DFT results

With DFT-PBEsol, we obtain for a neutral O vacancy (site 5 of 8) in MgZnO2 [Cm] (32-atom cell, from the pure elements) a ΔE_f of 4.83 eV.
Calculations on a neutral Y vacancy defect in D019 yttrium trialuminide (24-atom cell, Y-rich) with LAK (remark: doubtful: it includes the strain energy of another functional's geometry) yield a ΔE_f of 3.36 eV.
With DFT (LDA), we obtain for a neutral W vacancy in NbWAlC [P-6m2] (32-atom cell, from the pure elements) (remark: doubtful: it includes the strain energy of another functional's geometry) a ΔE_f of 1.70 eV.
With AM05, we obtain for a neutral Sn antisite on the Ge site (site 2 of 5) in ordered Ge2.5Sn0.5N4 [Pm, #6] (28-atom cell, from the pure elements) (remark: doubtful: it includes the strain energy of another functional's geometry) a ΔE_f of 1.39 eV.
Calculations on a neutral O interstitial defect in Nb2TaN3 [P-6m2, #187] (under +1.5% of biaxial strain in the (0001) plane, 24-atom cell, from the pure elements) with SevenNet-l3i5 (machine-learned potential) yield a ΔE_f of 1.41 eV.
With PBE+D3(BJ), we obtain for a neutral Te antisite on the Se site (site 2 of 3) in ordered MoSe1.5Te0.5 [Pmn2_1, #31] (24-atom cell, from the pure elements) a ΔE_f of 0.66 eV.
Calculations on a neutral Ge vacancy defect (site 1 of 3) in ordered Ge0.375Si0.625 [Pm, #6] (32-atom cell, Ge-rich) with DFT-PBEsol (remark: doubtful: a label or description may not fit the structure that was computed) yield a ΔE_f of 2.85 eV.
With DFT-PBEsol, we obtain for a neutral O vacancy defect (next to 1 Nb and 1 Sn) in SnNbBa2O6 [P4/mmm, #123] (30-atom cell, from the pure elements) a ΔE_f of 4.72 eV.
With DFT-PBEsol, we obtain for a neutral C vacancy (next to 1 Ge and 3 Si) in Ge3Si3C2 [P3m1] (32-atom cell, from the pure elements) a ΔE_f of -2.32 eV.
With revPBE+D3(BJ), we obtain for a neutral As antisite on the Al site in AlAs (aluminum arsenide) (32-atom cell, As-rich) (remark: doubtful: it includes the strain energy of another functional's geometry) a ΔE_f of 1.44 eV.
With DFT (LDA), we obtain for a neutral Bi vacancy defect in Al2SbBi [P-4m2, #115] (32-atom cell, from the pure elements) (remark: doubtful) a ΔE_f of 2.58 eV.
With PET-MAD-S 1.6 (machine-learned potential), we obtain for a neutral Te antisite on the Se site in ordered Sn0.5Ge0.5Se0.5Te0.5 [R3m, #160] (28-atom cell, from the pure elements) a ΔE_f of 0.34 eV.